First-principles data

Within r2SCAN with half a core hole, an O atom (neighbours Ga at 1.84 Å (which has 4 O), Ga at 1.87 Å (4 O), Zn at 1.97 Å (4 O)) in amorphous InGaZnO4 (cooled at 3 K/ps) (defect-free, quenched sample 4, 1 eV broadening, energy scale calibrated to ZnO's measured peak) (remark: such values missed their lab check; a learned potential made the glass) is found to have a photon energy at which the O K-edge absorption cross section first reaches 0.25 Mb of 532.63 eV, an O K-edge XAS intensity-weighted average energy (IWAE, 528–548 eV) of 539.02 eV, an O K-edge XAS peak position (1st of 2 peaks) of 535.7 eV and an E_peak (O K-edge XAS, 2nd of 2 peaks) of 542.9 eV. An O atom (of a hydroxyl; neighbours Ga at 1.94 Å (which has 4 O), Zn at 2.05 Å (4 O), Zn at 2.21 Å (5 O); H at 0.998 Å; 1.0 Å from the defect) at interstitial H (charge +1; as a hydroxyl; nearest metals Ga at 2.4 Å, Zn at 2.5 Å, Zn at 2.6 Å, Zn at 2.8 Å and Ga at 2.9 Å) in amorphous phase of In-Ga-Zn-O with 1:1:2 cation stoichiometry (convolved with a 1 eV broadening function, energies calibrated on the observed peak of ZnO) was studied in LAK with a full core hole on r2SCAN geometries (remark: such values missed their lab check; a learned potential made the glass), where its photon energy at which the O K-edge absorption cross section first reaches 0.25 Mb equals 534.29 eV, its O K-edge XAS intensity-weighted average energy (IWAE, 528–548 eV) equals 539.44 eV, its O K-edge XAS peak position (1st of 3 peaks) equals 537.1 eV, its E_peak (O K-edge XAS, 2nd of 3 peaks) equals 538.7 eV and its hν at O K-edge XAS peak 3 of 3 equals 546.5 eV.